DFT results

## monoclinic zirconium oxide (No. 14), Ca–Hf complex (CaZr–HfZr), charge state -2
r2SCAN results
Bader charge of O (one atom 4.1 Å from the defect's centre, the higher in value of 2 sorts there): -1.29 e
Bader charge of Zr (one atom 4.3 Å from the defect's centre): 2.64 e